formula	case	functional	remark	result
a-SiO2 slab with 4.1 surface OH per nm²	reaction O-H* + MoCl5 → O-MoCl4* + HCl at a full inhibitor layer of 2,2,6,6-tetramethyl-3,5-heptanedione (enol) (bound by Hthd + OH* → C11H19O2* + H2O; 1.4 per nm²), cell footprint 1.45 nm²	r²SCAN+rVV10	not checked against measurements; one patch of a glass that a learned potential made; the reference layer relaxed to a lower form; the slab has a lower form	transition-state energy (relative to the separated reactants) 0.42 eV; activation barrier (from the adsorbed state) 1.08 eV; shift of the transition-state energy by the inhibitor (inhibited less uninhibited surface, each at its best site) 0.83 eV; reaction energy (from the separated reactants to the adsorbed products) 0.38 eV; reaction energy (from the separated reactants to the separated products) 0.49 eV
a-Al2O3 slab with 7.2 surface OH per nm²	reaction MoOF4 → MoOF3* + F* at a full inhibitor layer of acetylacetone (enol) (bound by Hacac + OH* → C5H7O2* + H2O; 3.6 per nm²), less one molecule per cell,, cell footprint 1.11 nm²	HSE06-D3(BJ)//r²SCAN+rVV10	not checked against measurements; from a constrained structure, not a true saddle; one patch of a glass that a learned potential made; the slab has a lower form; the true top may be higher	transition-state energy (relative to the separated reactants) -0.84 eV; activation barrier (from the adsorbed state) 0.32 eV; shift of the transition-state energy by the inhibitor (inhibited less uninhibited surface, each at its best site) -0.23 eV
clean tungsten (110) surface	reaction [C2H3O2]* + MoO2Cl2 → Cl* + [C2H3O2]MoO2Cl* at a full inhibitor layer of acetic acid (bound by AcOH → C2H3O2* + ½ H2; 7.4 per nm²), less one molecule per cell,, cell footprint 1.48 nm²	rev-vdW-DF2//r²SCAN+rVV10	not checked against measurements; from a constrained structure, not a true saddle	transition-state energy (relative to the separated reactants) 0.25 eV; activation barrier (from the adsorbed state) 1.20 eV
bare Cu(111)	reaction [C5H9O2]* + HfCp(NMe2)3 → NMe2* + [C5H9O2]Hf(C5H5)(NMe2)2* (HfCp(NMe2)3 = (cyclopentadienyl)tris(dimethylamido)hafnium) at a full inhibitor layer of pivalic acid (bound by tBuCOOH → C5H9O2* + ½ H2; 3.4 per nm²), 1.48 nm² cell	rev-vdW-DF2//r²SCAN+rVV10	not checked against measurements; a higher saddle may lie on the way; a surface atom is drawn up, over an unknown barrier; an unconfirmed saddle	transition-state energy (relative to the separated reactants) 2.01 eV; activation barrier (from the adsorbed state) 2.58 eV
a-MoO3 surface (4.1 OH nm⁻²) representing the native oxide of molybdenum	reaction [C6H6N]* + MoO2Cl2 → Cl* + [C6H6N]MoO2Cl at a full inhibitor layer of aniline (bound by aniline + OH* → C6H6N* + H2O; 2.7 per nm²), cell footprint 1.46 nm²	rev-vdW-DF2//r²SCAN+rVV10	not checked against measurements; an unconfirmed saddle; one patch of a glass that a learned potential made	transition-state energy (relative to the separated reactants) 0.47 eV; activation barrier (from the adsorbed state) 1.14 eV
clean TiN (100) facet	reaction [C6H5N]H* + Ru(EtCp)(dmpd) → [C6H5N]Ru(EtCp)* + Hdmpd (Ru(EtCp)(dmpd) = (2,4-dimethylpentadienyl)(ethylcyclopentadienyl)ruthenium) at a full inhibitor layer of aniline (bound by aniline → C6H6N* + ½ H2; 4.5 per nm²), cell footprint 1.78 nm²	optB88-vdW//r²SCAN+rVV10	not checked against measurements; from a constrained structure, not a true saddle	transition-state energy (relative to the separated reactants) 6.47 eV
a-SiC:H with 42 at.% H (modeled as Si40C44H60)	reaction Si-Si + HCl → Si-Cl + H-Si of one molecule with one Si-Si bond, at a single typical bond 2.4 Å long, where the attacked atom has 1 Si–H, 1 Si–C and 2 Si–Si bonds and the leaving atom has 3 Si–C and 1 Si–Si, its back-bonds at 89°, 111° and 119° to the reacting bond	r²SCAN on r²SCAN+rVV10 geometries	barely checked against measurements; the glass is a bond-switching model; other bonds change too; probably about 0.2 eV too low, to judge by coupled cluster on molecules; the highest of 2 saddles	transition-state energy (relative to the free gas and the empty glass) 1.63 eV; activation barrier (from the molecule's lowest state beside the bond) 1.50 eV
clean ruthenium (0001) surface	reaction Ru(dmbd)(CO)3 → Ru(dmbd)(CO)2* + CO* (Ru(dmbd)(CO)3 = tricarbonyl(2,3-dimethylbutadiene)ruthenium) at a full inhibitor layer of pyridine (bound by pyridine → pyridine*; 2.5 per nm²), cell footprint 1.57 nm²	r²SCAN+rVV10	not checked against measurements; other bonds change too; the inhibitors move aside, over an unknown barrier; the top may be a constrained point on the way into the layer	transition-state energy (relative to the separated reactants) 1.14 eV
fluorosilicate glass (SiOF) with 7% F (modelled as Si36F8O68)	reaction Si-F + HF → Si-F + HF of one molecule with one Si-F bond, at one 1.58 Å bond picked as typical, with the attacked Si bonded to F at 1.58, O at 1.60, O at 1.60 and O at 1.61 Å, and the leaving F to 1 Si	r²SCAN on r²SCAN+rVV10 geometries	barely checked against measurements; the glass is a bond-switching model; probably about 0.2 eV too low, to judge by coupled cluster on molecules	transition-state energy (relative to the free gas and the empty glass) 1.29 eV; activation barrier (from the molecule's lowest state beside the bond) 1.57 eV
a-Si3N4 slab terminated by NH2 (4.3 nm⁻²) and NH (4.3 nm⁻²)	reaction N-[C3H7Cl2Si]* + Ru(EtCp)2 → N-Ru(EtCp)* + [C3H7Cl2Si]EtCp (Ru(EtCp)2 = bis(ethylcyclopentadienyl)ruthenium) at a full inhibitor layer of trichloro(propyl)silane (bound by Si(nPr)Cl3 + H* → SiC3H7Cl2* + HCl; 2.6 per nm²), cell footprint 1.16 nm²	HSE06-D3(BJ)//r²SCAN+rVV10	not checked against measurements; from a constrained structure, not a true saddle; its edge-sharing tetrahedra may be unusually reactive; one patch of a glass that a learned potential made; the slab has a lower form	transition-state energy (relative to the separated reactants) 5.58 eV; activation barrier (from the adsorbed state) 6.49 eV
amorphous HfO2 with 6.7 OH per nm²	reaction MoF6 → MoF5* + F* (with one of the surface's O pulled off it and onto the Mo in the product's settled form), 1.19 nm² cell	HSE06-D3(BJ)//r²SCAN+rVV10	r2SCAN+rVV10 missed its lab check on barriers; a higher saddle may lie on the way; one patch of a glass that a learned potential made; other bonds change too	transition-state energy (relative to the separated reactants) -2.10 eV
OH-covered Cu2O(100) (5.6 bridging OH per nm²), a model for native Cu oxide	reaction [C4H9O3P]H* + HfCl4 → [C4H9O3P]HfCl3* + HCl at a full inhibitor layer of butylphosphonic acid (bound by BuPO3H2 + OH* → PC4H10O3* + H2O; 5.6 per nm²), less one molecule per cell,, cell footprint 1.43 nm²	rev-vdW-DF2//r²SCAN+rVV10	not checked against measurements; from a constrained structure, not a true saddle; the reference layer relaxed to a lower form	transition-state energy (relative to the separated reactants) 1.22 eV; activation barrier (from the adsorbed state) 1.66 eV
clean molybdenum (110) surface	reaction MoCl5 → MoCl4* + Cl* at a full inhibitor layer of hexafluoroacetylacetone (enol) (bound by Hhfac → C5HO2F6* + ½ H2; 2.6 per nm²), cell footprint 1.54 nm²	rev-vdW-DF2//r²SCAN+rVV10	not checked against measurements; from a constrained structure, not a true saddle; the top may be a constrained point on the way into the layer	transition-state energy (relative to the separated reactants) 0.55 eV
amorphous TiO2 with 4.1 OH per nm²	reaction [C4H9S]* + MoCl5 → Cl* + [C4H9S]MoCl4 at a full inhibitor layer of butanethiol (bound by BuSH + OH* → C4H9S* + H2O; 2.7 per nm²), 1.46 nm² cell	r²SCAN+rVV10	not checked against measurements; from a constrained structure, not a true saddle; one patch of a glass that a learned potential made; the products lie above the transition state	transition-state energy (relative to the separated reactants) -1.48 eV
amorphous hydrogenated silicon carbonitride (a-SiCN:H) containing 39 at.% hydrogen (Si36N22C28H54 model)	reaction Si-CH3 + H2S → Si-SH + CH4 of one molecule with one Si-CH3 bond, scissile bond of 1.88 Å chosen to give a low-energy transition structure, attacked Si center bearing 1 N and 3 C, departing C bearing 3 H and 1 Si, angled 106°, 112° and 116° from that bond	r²SCAN+rVV10	barely checked against measurements; the glass is a bond-switching model; probably about 0.2 eV too low, to judge by coupled cluster on molecules	transition-state energy (relative to the free gas and the empty glass) 1.56 eV; activation barrier (from the molecule's lowest state beside the bond) 1.97 eV
a-InGaZnO4 slab with 6.9 surface OH per nm²	reaction [C4H9S]* + Ru(EtCp)2 → EtCp* + [C4H9S]Ru(EtCp) (Ru(EtCp)2 = bis(ethylcyclopentadienyl)ruthenium) at a full inhibitor layer of butanethiol (bound by BuSH + OH* → C4H9S* + H2O; 5.2 per nm²), cell footprint 1.16 nm²	optB88-vdW//r²SCAN+rVV10	not checked against measurements; from a constrained structure, not a true saddle; one patch of a glass that a learned potential made; the slab has a lower form	transition-state energy (relative to the separated reactants) 2.27 eV; activation barrier (from the adsorbed state) 3.25 eV